Formula, System, Functional, Remark, Result
α-cristobalite SiO2(101) surface with 4.9 single silanol groups per nm², "Mo atom (in Cl2H2MoNO; bonded to O, N and 2 Cl, and to O of the surface) of the adsorbed product of the step O-MoOCl3* + NH3 → O-MoOCl2(NH2)* + HCl (earlier: MoOCl4 binds at O-H and loses Cl as HCl), coverage 0.61 per nm²", PBEsol ΔSCF on r2SCAN+rVV10 geometries, "its lab check passed, but had no case like this; its calibration, in a metal, may not carry over; the product may have lower forms; less sure, as electrons probably drifted into a level that the hole pulls down; functionals disagree widely; less sure for a transition metal in a compound", molybdenum 3d5/2 ionisation energy referred to the adsorbate-free surface's vacuum level after calibration against a single measured line 238.31 eV
bare Mo(110) surface, "surface Mo atom (bonded to 10 Mo, and to Cl of the adsorbate; level with the adsorbate-free surface's top heavy atom; one of 7 alike) beside the adsorbed product of the step TiCl3* → TiCl2* + Cl* (earlier: TiCl4 dissociates at its bond to Cl), coverage 0.89 per nm²", PBEsol ΔSCF on r2SCAN+rVV10 geometries, "its lab check passed, but had no case like this; the product may have lower forms", BE(Mo 3d5/2) relative to the Fermi edge with single-line experimental calibration 227.71 eV; Mo 3d5/2 core-level shift with respect to the substrate line -0.19 eV